Calculations on In8Bi2AsP3 (space group Pm) with optB88-vdW yield an average DOS within approximately ±0.4 eV of the Fermi level of 0.372 states/eV per atom.
Calculations on Sr2IrCoSi2 (space group P-4m2) with DFT-r2SCAN yield an E_form of -0.64 eV atom⁻¹.
Calculations on Nb2MoReSe8 (space group P3m1) (biaxially strained by -1% in the (0001) plane) with MN12-SX yield an average DOS within approximately ±0.4 eV of the Fermi level of 0.374 states/eV per atom.
Calculations on B7P3As2Sb2 (space group R3m) with GFN1-xTB (tight binding) yield a CBM effective mass of 0.42 mₑ.
With DFT-PBEsol, we obtain for CaScAl6 (space group P4/mmm) (+3% biaxial strain in the (001) plane, other dimensions held) an average DOS within approximately ±0.2 eV of the Fermi level of 0.376 states/eV per atom, a strain-induced change in total energy of 17.82 meV per atom and a mean in-plane stress (negative in compression) of 4.942 GPa.
Calculations on Ti2Sb (space group Pnma) with PET-OMat-S (machine-learned potential) yield an E_form of -0.45 eV atom⁻¹.
Calculations on MnAu4CuGa2 (space group P4/mmm) (cell parameters taken from MnRh4CuGa2) with DFT-PBEsol yield an average DOS within approximately ±0.2 eV of the Fermi level of 0.365 states/eV per atom, a spin polarisation near the Fermi level of -21.21 %, a max. atomic spin moment ms of 3.296 μB and a local orbital moment on the most magnetic species of -0.049 μB.
Calculations on MgSiAsP (space group Cc) (P1 order with 67% unlike pairs) with DFT-HSE06 yield a calculated band-gap energy of 1.88 eV.
Calculations on Mn3Ni5 (space group Cmmm) with MEAM (force field) (remark: doubtful: it relaxed to a cell whose proportions differ from the given one's by over 8%; without LO-TO splitting) yield a highest optical phonon frequency at Γ of 296 cm⁻¹.
Calculations on Au2HgSiS2Se2 (space group Fmm2) with DFT-HSE06 yield an E_form of -0.22 eV atom⁻¹.
With TASK, we obtain for MgMnSe2 (space group P-4m2) (biaxially strained by -1% in the (001) plane) a CBM effective mass of 1.66 mₑ.
With r²SCAN+D3(BJ), we obtain for GeTe2 (space group P21/c) a cell volume per atom of 33.3 Å^3/atom.